At the r²SCAN level, KHgTaTe4 (I222) shows a total magnetic moment per atom of 0.0 Bohr magnetons per atom.

According to PBE, hexagonal ScCrC2 (P63/mmc, hexagonal) has a total magnetic moment per atom of 0.0 Bohr magnetons per atom.

According to r²SCAN, orthorhombic Al2O3 (Cmc21, orthorhombic) has a total magnetic moment per atom of 0.0 Bohr magnetons per atom.

At the r²SCAN level, cubic BaSO4 shows a total magnetic moment per atom of 0.0 Bohr magnetons per atom.

At the r2SCAN+rVV10 level, hexagonal TaMoSe4 (P-6m2, hexagonal) shows a total magnetic moment per atom of 0.1 Bohr magnetons per atom.

At the r²SCAN level, Na5Ti2Sb4 (C2) shows a total magnetic moment per atom of 0.0 Bohr magnetons per atom.

At the r2SCAN+rVV10 level, rhombohedral Ba3Pb4Te5Se2 (R3m, rhombohedral) shows a total magnetic moment per atom of 0.0 Bohr magnetons per atom.

At the r²SCAN level, tetragonal Sr3La2Mn2O9 (I4mm, tetragonal) (remark: the magnetic order is undecided) shows a total magnetic moment per atom of 0.5 Bohr magnetons per atom.

At the r²SCAN level, orthorhombic YAcS3 (Pnma, orthorhombic) shows a total magnetic moment per atom of 0.0 Bohr magnetons per atom.

According to r²SCAN, orthorhombic GdOs2CP (Cmcm, orthorhombic) has a total magnetic moment per atom of 0.0 Bohr magnetons per atom.

At the r²SCAN level, tetragonal Sr2TaSbO6 (I4/m, tetragonal) shows a total magnetic moment per atom of 0.0 Bohr magnetons per atom.

According to r²SCAN, rhombohedral Li3Mo2N4 (R-3m, rhombohedral) has a total magnetic moment per atom of 0.0 Bohr magnetons per atom.

According to r²SCAN, hexagonal Mn4CoSb4 (P-6m2, hexagonal) has a total magnetic moment per atom of 1.8 Bohr magnetons per atom.

At the r²SCAN level, rhombohedral Zr2Nb5Rh6 (R-3m, rhombohedral) shows a total magnetic moment per atom of 0.0 Bohr magnetons per atom.

According to r2SCAN+rVV10, rhombohedral ordered Rb0.5Na0.5NiF3 (R32, rhombohedral) has a total magnetic moment per atom of 0.0 Bohr magnetons per atom.

According to r2SCANh, Ba2SnTeO6 (R-3) has a total magnetic moment per atom of 0.0 Bohr magnetons per atom.

At the PBE level, trigonal Sr3Ca5Ni (P3m1, trigonal) shows a total magnetic moment per atom of 0.0 Bohr magnetons per atom.

At the r²SCAN level, trigonal K3OsO5 (P3121, trigonal) (remark: the magnetic order is undecided) shows a total magnetic moment per atom of 0.1 Bohr magnetons per atom.

According to r²SCAN, monoclinic Na3Ni2OsO6 (C2/m, monoclinic) (remark: the magnetic order is undecided) has a total magnetic moment per atom of 0.0 Bohr magnetons per atom.

According to r²SCAN, monoclinic Ba3CuBeO5 (P21/m, monoclinic) (remark: the magnetic order is undecided) has a total magnetic moment per atom of 0.1 Bohr magnetons per atom.

At the r2SCAN+rVV10 level, rhombohedral Ba2LaBiO6 (R-3, rhombohedral) shows a total magnetic moment per atom of 0.0 Bohr magnetons per atom.

At the r²SCAN level, rhombohedral Na2FeRuO6 (R3, rhombohedral) shows a total magnetic moment per atom of 0.0 Bohr magnetons per atom.

According to r²SCAN, orthorhombic ordered Ba0.5Sr0.5MnAs2 (Amm2, orthorhombic) has a total magnetic moment per atom of 0.0 Bohr magnetons per atom.

According to r²SCAN, monoclinic KGeBr3 (P21/m, monoclinic) has a total magnetic moment per atom of 0.0 Bohr magnetons per atom.